Computed values

We ran LDA on a 2D sheet of monoclinic WReS$_{4}$ (Cm, no. 8) (number of layers: 1) (remark: doubtful: it includes the strain energy of another functional's geometry) and found that its formation energy from the elements is -0.69 eV per atom.

When the neutral O interstitial in trigonal TiSnS$_{3}$Se (P3m1, no. 156) (24-site supercell, all Δμ = 0 relative to the elemental phases) is calculated with PBE+D3(BJ), the formation enthalpy is -1.26 eV.

We ran PBE on the (110) facet of zinc-blende CuCl (F$\bar{4}$3m, no. 216) (film thickness 13.1 Å) (remark: doubtful: the cells may differ in a second way, such as a distortion that only some of them made, so their differences needn't come from the stated change) and found that its IP is 4.52 eV.

We ran r²SCAN on a neutral N vacancy defect (site 2 of 3) in rhombohedral ordered Sc$_{0.8}$In$_{0.2}$N (R$\bar{3}$m, no. 166) (calculated in a cell of 30 atoms) and found that its calculated largest energy gap near the Fermi level is 0.554 eV and its calculated highest occupied to lowest unoccupied eigenvalue gap is 0.000 eV.

When NiSi (Pmmn) is calculated with vdW-DF2 (remark: doubtful: it relaxed to a cell whose proportions differ from the given one's by over 8%), the formation energy from the elements is -0.15 eV per atom. As measured, NiSi (Pnma) has a formation enthalpy of -89.6 kJ/mol, or -0.464 eV/atom (298 K).

We ran PET-MAD-S 1.6+D3(BJ) (machine-learned potential) on monoclinic BiSbTe$_{3}$ (P2/m, no. 10) and found that its formation energy from the elements is -0.22 eV per atom.

We ran EAM (force field) on monoclinic Ta$_{2}$WMo$_{2}$ (C2/m, no. 12) and found that its atomic volume is 16.5 Å³/atom.

When a sheet of GeBi2Se4 (R3m) (1 layer) is calculated with r²SCAN (remark: doubtful), the IP is 4.97 eV.

When a neutral Ga vacancy defect (site 2 of 2) in monoclinic Sc$_{3}$Ga$_{2}$AlN$_{6}$ (Cm, no. 8) (calculated in a cell of 36 atoms) is calculated with r²SCAN+rVV10, the maximum local spin moment is 0.608 μ_B.

When the (100) surface of FeB-type HfSi (Pnma) (10.2 Å film) is calculated with r²SCAN+rVV10, the workfunction is 2.77 eV.

We ran PBE+D3(BJ) on rhombohedral Ga$_{5}$AlN$_{5}$P (R3, no. 146) and found that its calculated largest energy gap near the Fermi level is 1.582 eV and its calculated highest occupied to lowest unoccupied eigenvalue gap is 1.582 eV.

We ran PBE on triclinic In$_{4}$AsPO$_{10}$ (P1, no. 1) and found that its calculated largest energy gap near the Fermi level is 1.801 eV and its calculated highest occupied to lowest unoccupied eigenvalue gap is 1.801 eV.

We ran SevenNet-l3i5 (machine-learned potential) on P substituting for N (site 3 of 6) in Ga5AlN6 (Cm) (1 in 18) and found that its energy of substitution is 3.00 eV.

When the (311) surface of Cu (Fm-3m) (17.0 Å film) is calculated with PBE, the N(E) within ~0.2 eV of E$_{F}$ is 0.278 states/eV per atom.

When trigonal ordered In$_{0.5}$Al$_{0.5}$Sb (P3m1, no. 156) is calculated with PBE0@PBE, the calculated minimum vertical band gap is 1.578 eV.

We ran PBEsol on V substituting for Hf in HfTiN2 (P4/mmm) (1 in 8) and found that its lattice constant a is 3.076 Å, its cell length c is 4.339 Å, its average bond length at the dopant site (6 nearest neighbors) is 2.144 Å and its volumetric strain based on volume per atom is -1.719 %.

When the (100) facet of pyrite PdSe$_{2}$ (film thickness 12.6 Å) is calculated with PBEsol, the surface energy γ is 0.35 J/m2.

When the (010) facet of monoclinic In$_{2}$AlPSb$_{2}$ (Cm, no. 8) (film thickness 8.8 Å) is calculated with PBEsol, the electron affinity χ is 4.01 eV.

When rhombohedral Ba$_{4}$Ti$_{3}$SnO$_{12}$ (R3m, no. 160) is calculated with PBE, the calculated density is 6.042 g/cm3, the average nearest-neighbor distance is 2.106 Å, the lattice constant a is 11.59 Å, the cell length c is 7.119 Å, the mean bond length at the Ti site for 3-fold coordination is 1.895 Å and the mean bond length at the Sn site for 3-fold coordination is 2.102 Å.

When rhombohedral Ga$_{4}$P$_{2}$AsSb (R3m, no. 160) is calculated with r²SCAN, the atomic volume is 22.9 Å³/atom.

When the (010) facet of monoclinic TiTaAl$_{6}$ (C2/m, no. 12) (film thickness 3.8 Å) is calculated with MACE-MPA-0 (machine-learned potential), the surface energy γ is 1.83 J/m2.

When Sb replacing Se (site 6 of 6) in trigonal W$_{3}$MoS$_{2}$Se$_{6}$ (P3m1, no. 156) (16.7% Sb-doped) is calculated with GFN1-xTB (tight binding), the calculated highest occupied to lowest unoccupied eigenvalue gap is 0.000 eV.

When SrAu5 (P6/mmm) is calculated with AM05, the N(E) within ~0.4 eV of E$_{F}$ is 0.364 states/eV per atom.

When a neutral Sn vacancy defect in orthorhombic ordered Sn$_{0.5}$Si$_{0.5}$O$_{2}$ (Cmmm, no. 65) (biaxially strained by -1.5% in the (010) plane (tetragonal {110}), cell of 24 atoms, relative to the elemental phases) is calculated with r²SCAN (remark: doubtful: it includes the strain energy of another functional's geometry), the formation enthalpy is 10.33 eV.

We ran r²SCAN+D3(BJ) on I replacing Se in monoclinic BiSb$_{3}$SeTe$_{5}$ (Cm, no. 8) (1 in every 4 substituted) and found that its energy of substitution is 0.75 eV.

When a slab cut parallel to the (001) plane of Y$_{2}$Al$_{3}$As$_{2}$ (thickness: approx. 14 Å, indexing: ordered cell, substitution: P for outermost As) is calculated with PW91, the N(E) within ~0.2 eV of E$_{F}$ is 0.334 states/eV per atom.

We ran r²SCAN+D3(BJ) on As replacing S (site 3 of 5) in trigonal HfTi$_{4}$S$_{5}$Se$_{5}$ (P3m1, no. 156) (20% As-doped) and found that its lattice constant a is 3.514 Å, its cell length c is 29.34 Å, its average bond length at the dopant site (3 nearest neighbors) is 2.595 Å and its volumetric strain based on volume per atom is -0.657 %.

When rhombohedral BaSrTi$_{2}$O$_{6}$ (R3m, no. 160) is calculated with r²SCAN (remark: doubtful: it includes the strain energy of another functional's geometry), the formation energy from the elements is -3.46 eV per atom.

We ran PBE+D3(BJ) on neutral S on the Se site (site 3 of 3) in trigonal In$_{3}$GaSe$_{3}$S (P3m1, no. 156) (calculated in a cell of 32 atoms) and found that its mean radial displacement of the defect's first coordination shell (positive outward) is -0.028 Å and its greatest distance moved by any host atom is 0.029 Å.

When the (101) facet of tetragonal LaMn$_{2}$Si$_{2}$ (I4/mmm, no. 139) (film thickness 7.4 Å) is calculated with r²SCAN (remark: doubtful: it includes the strain energy of another functional's geometry), the surface energy γ is 1.51 J/m2.

When the (11$\bar{2}$0) facet of rhombohedral NiPd (R$\bar{3}$m, no. 166) (film thickness 3.9 Å) is calculated with PBE, the net magnetic moment μ is 0.57 μB per atom.

We ran LDA (VWN) on rhombohedral TiWC$_{2}$ (R$\bar{3}$m, no. 166) and found that its N(E) within ~0.4 eV of E$_{F}$ is 0.330 states/eV per atom.